Relaxed structures from a DFT study of Ge on Y's site next to a vacancy of O in Y2O3 (Ia-3)

They can include metastable forms and reference structures, such as a clean host or a free molecule. Learned potentials proposed many of the starting structures, and made any amorphous part.

A periodic cell (GeO191Y127, charge -1), relaxed in r2SCAN:
319
Lattice="-10.6089 10.6089 10.6089 -10.6089 -10.6089 -10.6089 10.6089 -10.6089 10.6089" pbc="T T T"
O -9.374 -11.763 -8.988
O -9.282 -9.464 -6.917
O -8.99 -6.595 -6.497
O -7.111 -12.099 -6.232
Y -10.581 -7.963 -5.654
Y -7.99 -10.387 -5.315
Y -13.252 -5.655 -5.308
Y -5.142 -7.998 -4.951
O -6.873 -6.611 -4.179
O -4.156 -12.186 -4.062
O -9.06 -11.883 -4.097
O -6.462 -14.322 -4.013
O -9.45 -9.026 -4.032
O -11.755 -6.921 -4.038
O -6.534 -9.48 -3.844
O -4.037 -17.063 -3.706
O -14.629 -6.473 -3.708
O -4.01 -6.488 -3.688
O -9.321 -4.162 -3.71
Y -13.257 -7.956 -2.655
Y -7.936 -7.979 -2.703
Y -10.944 -5.311 -2.662
Y -5.649 -5.322 -2.665
Y -13.262 -2.658 -2.651
Y -7.956 -2.663 -2.662
Y -10.278 -10.618 -2.639
Y -4.946 -10.608 -2.647
Y -2.616 -7.937 -2.588
Y -2.652 -2.644 -2.645
O -4.036 -14.746 -1.617
O -6.585 -11.756 -1.617
O -9.315 -6.488 -1.644
O -14.621 -4.17 -1.634
O -4.033 -4.155 -1.616
O -6.462 -6.936 -1.291
O -11.755 -3.7 -1.28
O -9.446 -1.616 -1.277
O -1.616 -17.183 -1.176
O -3.698 -11.879 -1.167
O -8.982 -9.342 -1.176
O -4.145 -8.997 -1.24
O -12.2 -6.582 -1.167
O -6.913 -4.046 -1.171
O -14.29 -1.275 -1.167
O -3.706 -1.274 -1.155
O -1.574 -6.562 -1.11
Y -10.598 -7.963 -0.359
Y -5.309 -2.661 -0.353
Y -5.306 -13.261 -0.35
Y -15.941 -2.655 -0.35
Y -2.653 -15.561 -0.014
Y -7.962 -10.958 0.002
Y -2.652 -10.263 0.012
Y -7.959 -5.661 -0.018
Y -13.26 -4.962 -0.01
Y -2.652 -4.95 0.012
Y -18.528 -0.369 0.044
Y -7.957 -0.348 -0.004
Y -0.004 -13.258 0.337
Y -10.615 -2.646 0.345
Y -5.309 -7.959 0.354
Y 0.01 -2.648 0.355
O -14.295 -6.589 1.147
O -9.002 -4.033 1.145
O -17.261 -1.844 1.112
O -3.689 -17.184 1.154
O -1.611 -11.884 1.162
O -6.921 -9.335 1.163
O -3.701 -6.577 1.164
O -14.745 -3.716 1.246
O -12.217 -1.26 1.154
O -1.627 -1.27 1.168
O -1.154 -19.61 1.267
O 1.129 -17.511 1.255
O -4.146 -14.301 1.268
O -6.465 -12.218 1.271
O -11.763 -8.998 1.27
O -1.16 -9.001 1.287
O -9.454 -6.909 1.261
O 1.174 -6.928 1.285
O -4.157 -3.693 1.277
O -6.464 -1.612 1.267
O -1.277 -14.752 1.601
O -9.338 -11.771 1.614
O 1.27 -11.766 1.604
O -4.034 -9.451 1.621
O -6.586 -6.458 1.601
O -11.894 -4.122 1.609
O -1.292 -4.144 1.622
O -9.333 -1.157 1.607
O -4.027 1.163 1.609
O -14.739 1.112 1.687
Y -2.642 -18.564 2.649
Y -4.954 -15.913 2.648
Y -13.263 -7.953 2.648
Y -15.57 -5.294 2.641
Y -10.274 -5.293 2.642
Y -7.958 -2.655 2.645
Y -13.309 -2.626 2.614
Y -5.647 -0.002 2.647
Y -0.349 -0.009 2.648
Y 0.345 -15.909 2.651
Y -2.652 -13.262 2.651
Y 2.648 -13.258 2.652
Y -5.656 -10.609 2.655
Y -0.344 -10.609 2.658
Y -7.963 -7.95 2.651
Y -2.654 -7.956 2.658
Y 2.657 -7.952 2.658
Y -4.964 -5.305 2.655
Y 0.341 -5.302 2.654
Y -2.655 -2.652 2.656
Y -18.542 -2.615 2.652
Y -10.943 0.011 2.663
Y -7.947 2.652 2.654
Y -13.296 2.621 2.766
Ge -15.489 0.661 3.382
O -14.767 -1.097 3.599
O -1.266 -17.074 3.693
O -4.029 -11.768 3.692
O 1.274 -9.455 3.701
O -9.337 -9.443 3.687
O -11.89 -6.455 3.686
O -1.282 -6.472 3.706
O -6.587 -4.147 3.695
O -4.033 -1.156 3.701
O -9.299 1.161 3.693
O 1.163 -14.311 4.027
O -1.157 -12.224 4.03
O -6.468 -8.994 4.027
O -4.152 -6.913 4.033
O -9.465 -3.68 4.018
O 1.115 -3.738 4.048
O -11.828 -1.589 4.018
O -1.165 -1.608 4.038
O -6.447 1.606 4.026
O -4.138 3.694 4.023
O -3.691 -14.642 4.143
O -6.915 -11.883 4.143
O 3.689 -11.877 4.145
O -1.61 -9.339 4.149
O -9.01 -6.567 4.134
O -14.303 -3.997 4.123
O -6.913 -1.276 4.139
O -1.592 1.277 4.149
O -14.777 3.793 4.06
O -8.983 4.039 4.138
O 1.608 -6.594 4.154
O -3.702 -4.034 4.151
O -12.094 1.286 4.19
Y -15.972 -2.639 4.948
Y -5.303 -13.261 4.956
Y -0.003 -7.959 4.965
Y -10.612 -7.95 4.956
Y -5.308 -2.652 4.959
Y -10.574 2.674 4.991
Y 2.673 -15.6 5.284
Y -2.651 -10.957 5.307
Y -7.96 -10.257 5.304
Y 2.648 -10.263 5.31
Y -2.656 -5.657 5.31
Y -13.273 -5.631 5.287
Y -7.971 -4.954 5.304
Y 2.643 -4.954 5.296
Y -13.305 -0.261 5.27
Y -2.65 -0.347 5.309
Y -7.946 0.345 5.304
Y -13.243 4.996 5.324
Y 0.007 -13.269 5.648
Y 5.295 -7.947 5.648
Y -10.64 -2.627 5.631
Y -5.297 2.651 5.647
Y -5.312 -7.956 5.654
Y -0.012 -2.673 5.652
O -1.598 -14.646 6.458
O -9.005 -11.88 6.451
O 1.609 -11.887 6.466
O -3.693 -9.334 6.468
O -6.923 -6.575 6.458
O 3.682 -6.584 6.471
O -12.226 -4.019 6.453
O -1.62 -4.041 6.475
O -9.01 -1.268 6.451
O -3.689 1.271 6.464
O -6.91 4.026 6.455
O -6.459 -14.306 6.563
O 4.152 -14.32 6.574
O -4.139 -12.222 6.572
O 6.457 -12.211 6.582
O -9.447 -8.993 6.56
O 1.149 -9.008 6.588
O -11.778 -6.902 6.566
O -1.167 -6.923 6.591
O -6.476 -3.689 6.573
O -4.151 -1.615 6.581
O -14.215 1.284 6.61
O -9.43 1.61 6.589
O -11.748 3.719 6.614
O -1.27 -11.773 6.909
O -6.575 -9.446 6.907
O 4.022 -9.447 6.92
O -4.035 -6.469 6.919
O -9.351 -4.13 6.901
O 1.266 -4.149 6.932
O -1.296 -1.166 6.926
O -11.892 -1.14 6.909
O -6.567 1.158 6.912
O -9.333 6.464 6.906
Y -10.961 -5.296 7.945
Y -13.27 -2.634 7.927
Y -7.968 -2.645 7.946
Y -5.647 5.304 7.948
Y -7.954 -13.253 7.959
Y -10.261 -10.613 7.957
Y -4.956 -10.616 7.96
Y 0.335 -10.615 7.966
Y 5.644 -10.605 7.956
Y -7.957 -7.976 7.974
Y -2.663 -7.964 7.973
Y 2.639 -7.957 7.964
Y -5.656 -5.302 7.951
Y -0.354 -5.313 7.97
Y 4.953 -5.307 7.957
Y -2.659 -2.662 7.967
Y 2.647 -2.66 7.957
Y -10.271 0.005 7.951
Y -4.955 -0.001 7.957
Y -7.943 2.653 7.966
Y -10.935 5.321 7.982
O -6.571 -11.765 8.95
O 4.027 -11.776 8.994
O -1.294 -9.469 9.026
O -9.339 -6.458 8.989
O 1.259 -6.474 9.016
O -4.038 -4.155 9.011
O -6.581 -1.157 8.996
O -11.867 1.162 9.033
O -1.278 1.161 9.007
O -9.32 4.145 9.009
O 6.455 -8.995 9.331
O -6.457 -6.885 9.327
O 4.134 -6.916 9.34
O -11.776 -3.685 9.322
O -1.17 -3.709 9.348
O -9.454 -1.604 9.329
O -4.14 1.607 9.332
O -6.45 3.689 9.331
O -11.78 6.924 9.345
O -9.456 8.985 9.328
O -9.059 -9.349 9.392
O -4.155 -9.005 9.365
O -6.926 -4.019 9.442
O 1.155 -1.617 9.351
O -6.917 6.552 9.405
O 1.592 -9.339 9.463
O -1.618 -6.591 9.461
O 3.688 -4.029 9.46
O -3.699 -1.276 9.455
O -8.989 1.273 9.451
Y -10.615 -7.972 10.232
Y -0.026 -7.97 10.29
Y -5.309 -2.654 10.262
Y -10.584 2.651 10.286
Y -2.69 -10.271 10.636
Y 7.953 -10.263 10.606
Y 2.643 -5.655 10.613
Y -7.96 -5.641 10.593
Y -2.669 -4.986 10.632
Y -7.956 -0.346 10.607
Y -2.654 0.347 10.611
Y -7.95 4.976 10.617
Y -5.36 -7.978 10.966
Y 5.306 -7.954 10.953
Y -0.008 -2.661 10.96
Y -5.304 2.652 10.952
O -7.125 -9.137 11.511
O 3.701 -9.336 11.762
O -3.706 -6.603 11.808
O -9.004 -4.025 11.761
O 1.6 -4.038 11.773
O -1.609 -1.272 11.767
O -6.913 1.27 11.77
O -9.042 6.553 11.767
O -1.211 -9.003 11.913
O 1.153 -6.924 11.893
O -4.148 -3.691 11.883
O -6.465 -1.611 11.883
O 4.034 -6.461 12.215
O -6.605 -6.44 12.236
O -1.284 -4.152 12.228
O -4.03 1.156 12.219
O -6.571 4.137 12.21
Y -8.017 -7.995 13.114
Y -4.969 -5.293 13.262
Y 0.336 -5.312 13.268
Y 2.65 -2.656 13.26
Y -2.657 -2.646 13.262
Y -5.654 0.003 13.261
Y -0.347 0.003 13.261
O -1.277 -6.453 14.347
O -6.579 -4.125 14.305
O 4.034 -4.144 14.295
O -4.034 -1.15 14.305
O -6.58 6.411 14.304
O 1.156 -3.696 14.637
O -1.161 -1.605 14.637
O -6.463 1.607 14.644
O -4.148 3.704 14.634
O -3.687 -4 14.767
O -1.61 1.278 14.754
Y -5.308 -2.644 15.57
Y 2.658 -4.953 15.913
Y -2.656 -0.341 15.914
Y 0.001 -2.646 16.258
O -1.602 -4.017 17.091
O -3.707 1.279 17.067
O -1.285 -1.16 17.515
Y -2.66 2.658 18.554
O -1.301 1.156 19.594
